Calculated properties

We ran MS-PBEl on rhombohedral RuNb2Zr2 (R3m) and found that its D(E) averaged from about 0.4 eV below to about 0.4 eV above E_F is 0.985 states/eV per atom.
We ran GGA-PBEsol on rhombohedral AuPd (R-3m) and found that its D(E) averaged from about 0.4 eV below to about 0.4 eV above E_F is 0.787 states/eV per atom.
When a neutral Se monovacancy in trigonal Pt3Nb2S8Se2 (P-3m1) (45-atom cell) is calculated with optB88-vdW (remark: doubtful: the cells may differ in a second way, such as a distortion that only some of them made, so their differences needn't come from the stated change), the D(E) averaged from about 0.4 eV below to about 0.4 eV above E_F is 0.351 states/eV per atom.
We ran LDA on Cd substituting for Al (site 1 of 3) in Ru7CuAl6 (P4/mmm) (16.7% Cd) and found that its D(E) averaged from about 0.4 eV below to about 0.4 eV above E_F is 0.973 states/eV per atom.